First-principles data

formula  symmetry  case  functional  result
infinite-layer CaCuO2  -  under uniaxial strain of +2% in the [100] direction  DFT (PBEsol)  min. optical phonon freq. at Γ (imag. as negative) 99.47 cm^-1
BaAu2P4  Fddd  -  hybrid DFT (HSE06)  min. optical phonon freq. at Γ (imag. as negative) 19.96 cm^-1
Mg3Cu2In  P4/mmm  (001) in-plane biaxial strain of +1.5%, no out-of-plane cell relaxation  DFT (r2SCAN)  min. optical phonon freq. at Γ (imag. as negative) 56.96 cm^-1
HfSe3  P2_1/m  +2.25% [100]/[010] shear strain  rVV10  min. optical phonon freq. at Γ (imag. as negative) 42.99 cm^-1
3R-WS2  -  +2.25% [11-20]/[0001] shear strain  vdW-DF-cx  min. optical phonon freq. at Γ (imag. as negative) 293.9 cm^-1
MgPd3Pt2  P-3m1  -  DFT (r2SCAN)  min. optical phonon freq. at Γ (imag. as negative) 79.36 cm^-1
SiO2  C2  biaxially strained by -1.6% in the (010) plane  DFT (r2SCAN)  min. optical phonon freq. at Γ (imag. as negative) 39.26 cm^-1
Li3Cl2At  Imm2  -  rev-vdW-DF2  min. optical phonon freq. at Γ (imag. as negative) 59.67 cm^-1
NbSi2  Cmcm  -  DFT (r2SCAN)  min. optical phonon freq. at Γ (imag. as negative) 113.1 cm^-1
PdSnS4  C2/m  -  rev-vdW-DF2  min. optical phonon freq. at Γ (imag. as negative) 106.0 cm^-1
LuNiSiN  P4/nmm  -  SevenNet-l3i5 (machine-learned potential)  min. optical phonon freq. at Γ (imag. as negative) 71.10 cm^-1
Zr2NiSb  Amm2  -  MACE-MPA-0 (machine-learned potential)  min. optical phonon freq. at Γ (imag. as negative) 91.59 cm^-1
In2Al5P7  I-4m2  -  PET-OMat-S+D3(BJ) (machine-learned potential)  min. optical phonon freq. at Γ (imag. as negative) 51.34 cm^-1; average κ_L at 300 K 26.44 W/m·K; phonon thermal conductivity perpendicular to the c-axis at 300 K 34.07 W/m·K; average lattice thermal conductivity of the isotopically pure crystal at 300 K 26.48 W/m·K
Li3EuBi2S6  C2/m  -  DFT (PBEsol)  min. optical phonon freq. at Γ (imag. as negative) 57.70 cm^-1
Heusler Rh2CuSn  Fm-3m  -  PET-OMat-S (machine-learned potential)  min. optical phonon freq. at Γ (imag. as negative) 157.5 cm^-1
Y3Zn2CdIn6  C2/m  under uniaxial strain of +2% in the [010] direction  DFT (r2SCAN)  min. optical phonon freq. at Γ (imag. as negative) 43.87 cm^-1